Computed values

* Li2CaMg2HfN4 (space group No. 164): r²SCAN+rVV10 V/N 11 Å3/atom